Pb2Sn2Te3Se [Cm] / vdW-DF-C09 (remark: doubtful: it includes the strain energy of another functional's geometry) / mixing energy relative to PbSnSe₂ and PbSnTe₂ in the P21/m structure: 45.66 meV per atom